interstitial O at the metastable form of the coincidence interface of tetragonal MoSi2(110) with O-terminated α-quartz SiO2(0001), A = 1.59 nm² per solute, coincidence lattice of 9:7 surface meshes, azimuthal rotation 19°, SiO₂ strained by 4.4% and 4%; RPBE (remark: the same calculation in r2SCAN missed its lab check; an idealized interface, with no sites tried inside the SiO2; the partner has distorted; the clean interface may be only metastable; the conductor would break within itself first; the fracture surfaces are metastable; the bare oxygen-rich face may have a lower form); Rice-Wang change in the work of separation per solute atom (negative if embrittling) (solute on the MoSi2 fracture surface): 0.71 eV
dehydrated a-SiO₂ (strained, exposed Si sites, 1.4 free OH nm⁻²), C atom (bonded to 3 H and C; 0.4 Å above the adsorbate-free surface's top heavy atom) of intact adsorbed SiMe3(NEt2), adsorbed at an areal density of 0.69/nm²; r2SCAN ΔSCF on r2SCAN+rVV10 geometries (remark: its lab check passed, but had no case like this; one small patch, and a learned potential made the glass; the surface is metastable, as it has a lower form); core-level C 1s binding energy (from the vacuum level of the adsorbate-free surface, calibrated to one measured line): 290.49 eV
β-Si₃N₄(0001) surface with 6.0 NH₂/nm² and 6.0 NH/nm², reaction N-H* + SiMe3(NC4H8) → N-SiMe3* + pyrrolidine (first ligand exchange), 1.50 nm² surface cell; r2SCAN+rVV10; zero-point correction to the activation barrier (from the adsorbed state): -0.03 eV; zero-point correction to the transition-state energy (relative to the separated reactants): -0.03 eV; zero-point correction to the adsorption energy before reaction: 0.00 eV; zero-point correction to the reaction energy (from the separated reactants to the separated products): 0.04 eV
Si, Al(Si)-Oᵢ pair, charge -1, atom: Si with 3 Si at 2.30 to 2.34 Å, 1 Al at 2.40 Å and 1 O at 2.95 Å, 2.4 Å from the defect; HSE06 ΔSCF on r2SCAN geometries (remark: such values missed their lab check; one k-point can split like atoms by about 0.3 eV; the frozen core may make Si's shifts 10 to 20% too large); core-level Si 2p binding-energy shift (relative to the perfect crystal): -1.08 eV
unmodified ruthenium (0001), ordered monolayer of the thiol C10H5F17S (R-SH → RS* + ½ H2, R = 1H,1H,2H,2H-perfluorodecyl); rev-vdW-DF2 (remark: this kind of calculation missed its lab check); packing density with the lowest energy per molecule (out of 2.27, 2.65 and 3.17): 2.65 molecules/nm²
amorphous InGaZnO_x (In/Ga/Zn molar ratio 1/4/1), O atom (neighbours Ga at 1.80 Å (which has 4 O), Ga at 1.83 Å (4 O), In at 2.32 Å (4 O); 2.3 Å from the defect) at an O vacancy (charge +1; the missing O was bonded to 1 In and 2 Ga; nearest metals In at 1.2 Å, Ga at 2.6 Å, Ga at 3.1 Å, Ga at 3.3 Å and Zn at 3.4 Å); LAK on r2SCAN geometries (remark: not checked against measurements; a learned potential made the glass; this form is never the stable one in HSE06); isotropic ¹⁷O hyperfine coupling: -70.0 MHz; principal ¹⁷O hyperfine value (smallest in size): -59.9 MHz; principal ¹⁷O hyperfine value (middle in size): -60.4 MHz; principal ¹⁷O hyperfine value (largest in size): -89.8 MHz
Cl on O's site in amorphous In-Zn oxide (In:Zn = 2:1); DD-PBE0 (remark: a learned potential made the glass; not checked against measurements; the sites that gave a value needn't be typical); standard deviation over sites of the reaction energy of filling the O vacancy (from ½Cl2, charge 0 when empty and +1 when filled, Fermi level at the conduction band minimum): 0.31 eV
cubic GaAs (F-43m, #216), pure shear stress on the (001) plane in the [110] direction; RPBE (remark: the same calculation in r2SCAN missed its lab check); ideal shear strength (first peak of the true stress): 8.85 GPa
gas-phase dissociative electron attachment e⁻ + TiF3(NMe2) → TiF3⁻ + NMe2; r2SCAN-D4//ωB97X-D3(BJ) (remark: not checked against measurements); thermochemical threshold energy at 0 K: 2.42 eV
wz-GaN:Ca,Ti with 12.5% Ca and 12.5% Ti as percentages of all cation sites, zero stress, single Ga₃₆Ca₆Ti₆N₄₈ SQS, homogeneous polarization switching via the nonpolar h-BN-like phase; PBEsol (remark: not checked against measurements); switching barrier: 277.2 meV per formula unit; energy of the reversed state relative to the start, with the dopants left in place: -2.4 meV per formula unit; spontaneous polarization (half the charge switched along c): 124.1 μC/cm²
an adlayer of NH3 on Ni/Si-terminated NiSi(010) (axes b < a < c), 1.16 nm² cell; RPBE//rev-vdW-DF2 (remark: not checked against measurements); mean adsorption energy per adsorbate (negative if bound) (0.9 per nm²): -0.60 eV; mean adsorption energy per adsorbate (negative if bound) (3.5 per nm²): -0.40 eV; mean adsorption energy per adsorbate (negative if bound) (5.2 per nm²): -0.18 eV; mean adsorption energy per adsorbate (negative if bound) (6.9 per nm²): -0.05 eV
chlorine-on-oxygen substitutional defect in amorphous indium-gallium-zinc oxide (In:Ga:Zn molar ratio of 5:1:3), on O site, pre-defect bond distances 2.10 Å to Zn and 2.10/2.12/2.33 Å to In, E_C − E_F = 0, w.r.t. ½Cl₂ and ½O₂; r2SCAN (remark: a learned potential made the glass; not checked against measurements; one site in one model); formation energy (charge +1): 1.06 eV
Au5Sn (R32); r2SCAN + Boltzmann transport with electron-phonon scattering (remark: this method missed its lab check); phonon-limited resistivity at 295 K (along a): 15.1 μΩ cm; phonon-limited resistivity at 295 K (along c): 18.9 μΩ cm; phonon-limited resistivity at 295 K (from the conductivity's mean over directions): 16.2 μΩ cm; electron mean free path at 295 K, as ρλ over the phonon-limited resistivity: 7.55 nm
the reaction 4 RuCp2(g) + 26 Al(CH3)2Cl(g) → Ru4Al13(s) + 13 Al(CH3)Cl2(g) + 20 C2H2(g) + 39 CH3(g); ωB97M(2) with measured sublimation enthalpies and rev-vdW-DF2's formation energy of the solid (remark: the same calculation in ωB97M-V missed its lab check); reaction enthalpy at 298 K: 103.38 eV
polar orthorhombic (Pca21) ZrO₂ with Ga on 3.12% of the cation sites and Ta on 3.12% of the cation sites, stress-free, one Zr₃₀GaTaO₆₄ SQS, monodomain, 1 = long axis, 3 = polarization direction with fluorite as the nonpolar reference; r2SCAN+rVV10 (remark: not checked against measurements); piezoelectric constant e33: -1.79 C/m²; piezoelectric constant e31: -2.10 C/m²; piezoelectric constant e32: -2.09 C/m²; piezoelectric constant e15: -0.31 C/m²; piezoelectric constant e24: 0.78 C/m²
amorphous InGaZnO4 of low density (5.53 g/cm³), O atom (neighbours Ga at 1.83 Å (which has 4 O), Ga at 1.88 Å (4 O), Zn at 2.07 Å (5 O); 3.77 Å from the defect) at an O vacancy (charge 0; the missing O was bonded to 1 In, 2 Ga and 1 Zn; nearest metals Zn at 1.5 Å, Ga at 1.7 Å, Ga at 2.3 Å, In at 2.4 Å and Ga at 3.7 Å), 1 eV broadening, energy scale calibrated to ZnO's measured peak; LAK with a full core hole on r2SCAN geometries (remark: not checked against measurements; a learned potential made the glass); peak cross-section of the O K-edge absorption (1st of 2 peaks): 1.28 Mb; peak cross-section of the O K-edge absorption (2nd of 2 peaks): 0.75 Mb
cubic NiSi₂ (Fm-3m, #225), unsupported (111) film with a thickness of 0.62 nm, made, 6-atomic-layer slab, Si-terminated on both sides, unrelaxed spacing of 0.78 Å to the subsurface Ni layer, ordered H adlayer of 8 atoms/nm² on the top surface; r2SCAN (remark: this method missed its lab check on elements' work functions; magnetic here, unlike the bulk, perhaps spuriously); work function (mean of the top and bottom faces): 4.98 eV
gaseous Mo(allyl)(CO)2⁻, anion of: (allyl)dicarbonylmolybdenum; ωB97M-V//ωB97X-D3(BJ); ground-state spin multiplicity: 1
antipolar Pbca phase of HfO₂ with Ba substituted on 3.12% of the cation sites and 1.56% of the O sites vacant for charge compensation, relaxed lattice parameters and positions (zero stress), one Hf₃₁BaO₆₃ SQS, no configurational averaging; r2SCAN (remark: not checked against measurements); energy relative to the polar Pca21 phase: -17.4 meV per formula unit
Mn at the Σ3 [1-10] symmetric tilt grain boundary with (111) boundary plane in bcc Mo, taking the place of molybdenum atoms, 1.45 solute atoms per square nanometre; r2SCAN + Landauer transport (remark: this method missed its lab check on pure metals' clean boundaries; what a magnetic solute adds depends strongly on the functional; the functionals differ on the solute's moment; may not be converged); specific resistance added to the clean boundary's: 0.009 fΩ m²; specific resistance: 0.795 fΩ m²; mean electron reflection probability: 49.0 %; Landauer conductance per area: 0.6167 ×10¹⁵ S/m²
wz-GaN:Mg,Nb with 33.3% Mg and 16.7% Nb as percentages of all cation sites, single-domain, fully relaxed Ga₂₄Mg₁₆Nb₈N₄₈ supercell, one special quasi-random structure; r2SCAN (remark: not checked against measurements); elastic constant C11: 256 GPa; elastic constant C12: 116 GPa; elastic constant C13: 96 GPa; elastic constant C33: 203 GPa; elastic constant C44: 73 GPa
Pca2_1 HfO₂:(Y,Si) with 6.25% Y and 3.12% Si on the cation sublattice and 1.56% charge-compensating V_O on the O sublattice, zero pressure, single Hf₂₉Y₂SiO₆₃ SQS realization, lowest switching path found with all atoms free to move independently, 32 f.u.; r2SCAN+rVV10 (remark: not checked against measurements; the saddle is unconfirmed); switching barrier: 32.8 meV per formula unit
gaseous AgCl(CO), name: carbonylchlorosilver; r2SCAN-D4//ωB97X-D3(BJ) (remark: not checked against measurements); vertical ionization energy: 9.99 eV; adiabatic ionization energy: 9.97 eV; vertical electron affinity: 0.66 eV; adiabatic electron affinity: 1.05 eV; anion vertical detachment energy: 1.66 eV
α-Al₂O₃ (0001) (hydroxylated, bridging OH: 15.3 nm⁻²), surface O atom (bonded to H and 2 Al, and to Mg of the adsorbate; donating 2 H bonds to O; 0.1 Å above the adsorbate-free surface's top heavy atom; one of 2 alike) beside intact adsorbed MgCp2, adsorbed at an areal density of 0.73/nm²; r2SCAN ΔSCF on r2SCAN+rVV10 geometries (remark: its lab check passed, but had no case like this; partly dissociated, with a bond stretched by over 18%); core-level O 1s binding energy (from the vacuum level of the adsorbate-free surface, calibrated to one measured line): 535.98 eV; core-level O 1s binding-energy shift (relative to the substrate's own line): 1.74 eV; initial-state part of the O 1s shift (relative to the substrate's own line): 1.23 eV; final-state (screening) part of the O 1s shift (relative to the substrate's own line): 0.51 eV